First-principles data

| compound | symmetry | system | method | remark | result |
|---|---|---|---|---|---|
| IrAgCu2Al4 | Cmm2 | - | WC | doubtful: it includes the strain energy of another functional's geometry | formation energy per atom -0.32 eV atom⁻¹ |
| TaNbAg | P4/nmm | - | PET-MAD-S 1.6 (machine-learned potential) | - | formation energy per atom 0.14 eV atom⁻¹ |
| CaPtO3 | Cmcm | - | DFT (r2SCAN) | - | formation energy per atom -1.79 eV atom⁻¹ |
| Ta2AlC MAX phase | P63/mmc | -2% biaxial strain in the (11-20) plane | hybrid DFT (HSE06) | without LO-TO splitting | highest phonon wavenumber at q = 0 (without LO–TO splitting) 730 cm-1 |
| S₂Se₄SiSn₂ | #156 | under 3 GPa | rVV10 | without LO-TO splitting | highest phonon wavenumber at q = 0 (without LO–TO splitting) 423 cm-1 |
| Ca₃F₃N | #11 | - | DFT-PBEsol | - | formation energy per atom -2.88 eV atom⁻¹ |
| Cu₂HgIr | #123 | - | PET-OMAD-S (machine-learned potential) | - | elastic constant C44 82.30 GPa; Poisson's ratio (Hill) 0.350; isotropic aggregate VP 4.112 km/s; transverse wave speed cT in a polycrystalline solid 1.973 km/s; Debye temperature from elastic constants 273.8 K |
| rucklidgeite (Bi₂PbTe₄) | #166 | - | hybrid DFT (HSE06) | - | theoretical smallest direct gap 0.987 eV |
| Ir₃LaNi₂ | #191 | - | DFT-PBEsol | - | formation energy per atom -0.39 eV atom⁻¹ |
| F₈MgO₂TaV | #8 | - | HSE06+D3(BJ) | - | theoretical smallest direct gap 4.249 eV; GH 12.04 GPa; Hill-averaged Young's modulus 31.34 GPa; Poisson's ratio (Hill) 0.301 |
| In₂N₄ScY | #119 | (001) plane strained biaxially by +3% | MS0 | - | volume per atom 13.4 Å³/atom |
| As₂LaRu₂ | #139 | - | DFT-PBEsol | - | ρλ figure of merit for c-axis transport 9.329 10⁻¹⁶ Ω m² |